DFT results

ThIr (Pnma, no. 62) was studied in r²SCAN, where its enthalpy of formation equals -1.06 eV/atom.